Simulation summary

Task: estimate the r2SCAN meta-GGA result for GeLaO5Sc (space group C2/c).
Answer: electron Frohlich coupling 2.63, electron polaron binding 151 meV, electron polaron mass 0.94 m_e, hole Frohlich coupling 4.49, hole polaron binding 274 meV and mean longitudinal polar phonon 56 meV

Q: What does r2SCAN meta-GGA give for IrO6SrTi (space group P312) (at 300 K)?
A: The cubic forces at classical thermal displacements percent of harmonic is 16, the four phonon percent of heat carrying phonons scattering is 11 and the tunnelling percent of conductivity is 7.